## amorphous La2O3, interstitial Pt, mean over sites, Fermi level at the valence band's top, against fcc Pt
r2SCAN meta-GGA results
remark: the same calculation in HSE06 failed its lab check; a learned potential made the glass
formation energy in charge state +4: -2.57 eV
formation energy in charge state +3: -2.24 eV
formation energy in charge state +2: -1.85 eV
formation energy in charge state +1: 0.02 eV
formation energy in charge state 0: 0.97 eV
formation energy in charge state -1: 4.10 eV

## amorphous niobium-oxygen (28.6 at.% Nb and 71.4 at.% O), Sc replacing Nb, averaged over sites, EF = E_VBM, μ_Sc from hcp Sc and μ_Nb from bcc Nb
r2SCAN meta-GGA results
remark: the same calculation in HSE06 failed its lab check; a learned potential made the glass
formation energy in charge state 0: 1.43 eV
formation energy in charge state -1: 2.90 eV
formation energy in charge state -2: 3.38 eV

## amorphous zirconium-silicon-oxygen (16.7 at.% Zr, 16.7 at.% Si and 66.7 at.% O), Fe replacing Si, site-averaged, EF at the VBM, referenced to bcc Fe and elemental Si
r2SCAN meta-GGA results
remark: the same calculation in HSE06 failed its lab check; a learned potential made the glass
formation energy in charge state +1: 5.19 eV
formation energy in charge state 0: 5.51 eV
formation energy in charge state -1: 6.71 eV
formation energy in charge state -2: 9.86 eV
formation energy in charge state -3: 14.51 eV

## amorphous HfO2, V on Hf's site, mean over sites, Fermi level at the valence band's top, against bcc V and hcp Hf
r2SCAN meta-GGA results
remark: the same calculation in HSE06 failed its lab check; a learned potential made the glass
formation energy in charge state +1: 2.38 eV
formation energy in charge state 0: 3.91 eV
formation energy in charge state -1: 6.20 eV
formation energy in charge state -2: 9.82 eV

## amorphous yttrium-oxygen (40 at.% Y and 60 at.% O), O self-interstitial, mean of the individual site values, EF at the valence band top, Δμ = 0 relative to the O2 molecule
HSE06 hybrid DFT results
remark: this method failed its lab check; a learned potential made the glass
formation energy in charge state 0: 0.13 eV
formation energy in charge state -1: 2.23 eV
formation energy in charge state -2: 3.46 eV

## amorphous indium-gallium-zinc-oxygen (14.3 at.% In, 14.3 at.% Ga, 14.3 at.% Zn and 57.1 at.% O), Au interstitial defect, site average, EF = Ev, relative to fcc Au metal
r2SCAN meta-GGA results
remark: the same calculation in HSE06 failed its lab check; a learned potential made the glass
formation energy in charge state +3: -0.38 eV
formation energy in charge state +2: 0.25 eV
formation energy in charge state +1: 0.50 eV
formation energy in charge state 0: 2.69 eV
formation energy in charge state -1: 4.36 eV

## amorphous hafnium-silicon-oxygen (16.7 at.% Hf, 16.7 at.% Si and 66.7 at.% O), Cl interstitial defect, mean of the individual site values, EF at the valence band top, Δμ = 0 relative to the Cl2 molecule
HSE06 hybrid DFT results
remark: this method failed its lab check; a learned potential made the glass
formation energy in charge state +1: -0.83 eV
formation energy in charge state 0: 1.05 eV
formation energy in charge state -1: 2.29 eV

## amorphous silicon-nitrogen-oxygen (36.4 at.% Si, 18.2 at.% N and 45.5 at.% O), H replacing O, avg. over sites, EF = 0 at the VBM, H2 and O2 molecule references
HSE06 hybrid DFT results
remark: this method failed its lab check in oxides; a learned potential made the glass; HSE06 spreads holes too much in silica
formation energy in charge state +1: 3.32 eV
formation energy in charge state 0: 6.01 eV
formation energy in charge state -1: 9.07 eV